Simulation summary

Within DFT-LDA, a neutral In vacancy (site 1 of 3) in Mg<sub>2</sub>In<sub>5</sub>Bi in Pbam (relative to the pure elements, supercell of 32 atoms) (remark: doubtful: it includes the strain energy of another functional's geometry) is found to have an E<sub>form</sub> of 0.54 eV.